DFT results

## VMo$_{3}$N$_{4}$ [P6$_{3}$mc, no. 186]
GGA-PBE results
ΔH$_{f}$: -0.55 eV atom⁻¹

## K$_{3}$CrSe$_{3}$ [P6$_{3}$/mcm, no. 193]
GGA-PBE results
ΔH$_{f}$: -0.87 eV atom⁻¹

## PtSiS [P2$_{1}$, no. 4]
r2SCANh results
ΔH$_{f}$: -0.83 eV atom⁻¹

## Ba$_{3}$ThSnS$_{7}$ [P6$_{3}$, no. 173]
r²SCAN results
ΔH$_{f}$: -1.91 eV atom⁻¹

## SrMg$_{4}$Se$_{5}$ [R-3m, no. 166]
r²SCAN results
ΔH$_{f}$: -1.60 eV atom⁻¹

## YWC$_{2}$ [Pnma, no. 62]
r²SCAN results
ΔH$_{f}$: -0.38 eV atom⁻¹

## NaBeSb [P-6m2, no. 187]
HSEsol results
ΔH$_{f}$: -0.23 eV atom⁻¹

## Ta$_{2}$CS [P6$_{3}$/mmc, no. 194]
r2SCAN+rVV10 results
ΔH$_{f}$: -0.84 eV atom⁻¹

## CsPrCdTe$_{3}$ [Cmcm, no. 63]
r²SCAN results
ΔH$_{f}$: -1.34 eV atom⁻¹

## CsFeF$_{3}$ [P4/mmm, no. 123]
r²SCAN results
ΔH$_{f}$: -2.63 eV atom⁻¹

## GdCr$_{2}$B$_{6}$ [Immm, no. 71]
r²SCAN results
ΔH$_{f}$: -0.54 eV atom⁻¹

## Ba$_{3}$Ni$_{2}$OsO$_{9}$ [R3m, no. 160]
r2SCAN+U results
ΔH$_{f}$: -2.03 eV atom⁻¹